DFT results

Meep, on r2SCAN predicts that Fe₂CuGe₂ (Pnma) (gap: HSE06, wavelength: 248, period: 100, width: 30, height: 150) has a wire-grid polarizer extinction ratio at 248 nm of 29.3 dB and a WGP transmission T (λ = 248 nm) of 46 %.
r2SCAN predicts that SrLaMnNbO₆ (Pc) has a ΔHf of -3.10 eV atom⁻¹.